Compound; Space group; Method; Remark; E_form [eV per atom]
monoclinic BaHg2Si2Te7; Pc; PW91; doubtful: it includes the strain energy of another functional's geometry; -0.35